First-principles data

formula & space group & theory & result \\
\hline
PtSi$_{2}$ & C2/m, monoclinic & r2SCAN meta-GGA & C$_{44}$ 25.4 GPa; C$_{55}$ 106 GPa; C$_{66}$ 49.6 GPa; C$_{15}$ -35.2 GPa; C$_{25}$ 22.9 GPa; C$_{35}$ -19.5 GPa \\
Fe$_{3}$IrSi$_{4}$ & R3, rhombohedral & r2SCAN meta-GGA & C$_{15}$ -7.1 GPa \\